Computed values

Within r2SCAN-D4//ωB97X-D3(BJ), gaseous WCl2Br2 (name: dibromodichlorotungsten) (remark: the singlet is spin-contaminated, so the true gap is probably about twice this) is found to have a S–T gap E_singlet − E_triplet (without ZPVE) of 0.37 eV.
Within r2SCAN+SOC + Boltzmann transport with a constant relaxation time, Y3Cu4Sn4 (Immm) (r2SCAN structure, axes a < b < c) (remark: the same calculation in r2SCAN missed its lab check on Hall coefficients for a constant mean free path; so anisotropic that a polycrystal's value can lie far from the mean) is found to have an ordinary RH at 295 K (H ∥ a, low-field limit, negative if electron-like) of 5.80 ×10⁻¹⁰ m³/C, an ordinary RH at 295 K (H ∥ b, low-field limit, negative if electron-like) of 1.20 ×10⁻¹⁰ m³/C, a low-field ordinary Hall coefficient RH at 295 K for B ∥ c of 12.7 ×10⁻¹⁰ m³/C and an orientation-averaged normal Hall coefficient at 295 K (low field, negative for n-type conduction) of 6.57 ×10⁻¹⁰ m³/C.
A C atom (in C5H13O2Si; bonded to 3 H and C) of the adsorbed product of the step Si-H* + Si(nPr)(OMe)3 → Si-Si(nPr)(OMe)2* + MeOH on Si(100)-(2×1) with the dangling bond of every dimer atom saturated by one H (adsorbate coverage of 0.85 per nm²) was studied in r2SCAN+rVV10 (remark: the product may have lower forms), where its bonded C–H distance equals 1.09 Å, its C–C bond length equals 1.52 Å and its perpendicular height above the outermost heavy atom of the adsorbate-free substrate equals 4.1 Å.
Within DFT-PBEsol, wurtzite Zn0.67Mg0.33O with Y on 12.5% of the cation sites and compensating vacancies on 6.25% of the cation sites (stress-free, one quasi-random Zn23Mg16Y6O48 cell, single domain) (remark: the same calculation in r2SCAN+rVV10 missed its lab check) is found to have a d33,f (clamped film, along c) of 11.55 pm/V.
Within DFT-PBEsol, silicon atoms randomly occupying iridium lattice sites in IrSi (Pnma, orthorhombic) (defect-to-lattice-site ratio 6.0:100, corresponding to 12% of the iridium positions) (remark: part may come from the host's own distortion; a cell changed shape, which a film might not allow) is found to have an RMS atomic displacement from lattice sites of 0.20 Å and a largest principal strain against the perfect crystal at equal volume (in any cell, uncertain by up to 2 points) of 8.3 %.
Within r2SCAN+rVV10, a single Li adatom on free-standing pristine monolayer h-BN under 2% biaxial tensile strain (remark: this method missed its lab check) is found to have an E_bind at the most favourable binding site, free-atom reference, positive when bound of 0.15 eV, a saddle-point energy for passing through, measured from the free-atom limit of 5.84 eV, an adsorption energy at the most stable site relative to bulk Li, negative if more stable than the bulk of 1.47 eV and a formation energy of the pass-through transition state, referenced to bulk Li of 7.46 eV.
Y-substituted wurtzite Al0.75Sc0.25N (8.33% cation-site substitution) ((0001) thin film under +1% biaxial strain, one quasirandom Al32Sc12Y4N48 supercell) was studied in DFT (LDA) (remark: not checked against measurements), where its longitudinal acoustic velocity along c (open circuit) equals 8.37 km s⁻¹.
Within ωB97X-D3(BJ), the transition state of the gas-phase ligand exchange Mo(CH2CHCH2)Cp(CO)2 + SiH2Cl2 → MoCpCl(CO)2 + SiH2ClCH2CHCH2 (on the singlet potential energy surface) is found to have an imag. freq. (abs. value) of 127 1/cm, a length of the additional C-Cl bond between the two reactants of 2.55 Å, a C-Cl MBO (additional reactant–reactant bond) of 0.19 and a Σq_Hirshfeld (atoms of reactant 1) of 0.42 e.
the dissociation step *CCHCHCHCCHC → *CCHCHCHC + *CHC on the (111) facet of Ni was studied in rev-vdW-DF2 (remark: not checked against measurements), where its surface reaction energy ΔE, each adsorbate in its own cell equals -0.25 eV.
The reaction HfCp(NMe2)3 → Hf(C5H5)(NMe2)2* + NMe2* (opening one of the surface's Si-O bonds; HfCp(NMe2)3 = (cyclopentadienyl)tris(dimethylamido)hafnium) on dehydrated amorphous SiO2 with 1.4 free OH groups per nm² and strained, exposed Si atoms (in-plane cell area 1.45 nm², pressure of the gas 10 Pa) was studied in transition-state theory on ωB97M-V//r2SCAN+rVV10 (remark: r2SCAN+rVV10 missed its lab check on sticking probabilities; a lower path may exist; an unconfirmed saddle; one patch of a glass that a learned potential made; the adsorbed molecule has a nearly broken bond; the slab has a lower form; with estimated vibrations), where its log10 of the net rate per site in s⁻¹ at 150 °C, ignoring competing reactions equals 1.4, its log10 of the net rate per site in s⁻¹ at 250 °C, ignoring competing reactions equals 3.9, its log10 of the net rate per site in s⁻¹ at 350 °C, ignoring competing reactions equals 4.0 and its log10 of the net rate per site in s⁻¹ at 450 °C, ignoring competing reactions equals 4.0.
Within r2SCAN+rVV10, a Si atom (bonded to 3 Cl and Si; one of 2 alike) of intact adsorbed Si2Cl6 on bare Ru(0001) (coverage 0.99 per nm²) (remark: at best metastable, as a reacted form is lower) is found to have a bonded Si–Cl distance of 2.04 Å, a Si–Si bond length of 2.37 Å and a perpendicular height above the outermost heavy atom of the adsorbate-free substrate of 3.9 Å.
A Ni-on-Ge substitution in zinc-blende GeSi (F-43m, cubic) was studied in DFT-HSE06 (remark: this method missed its lab check on levels), where its zero-phonon energy for electron capture at a centre of charge 0 equals 0.69 eV.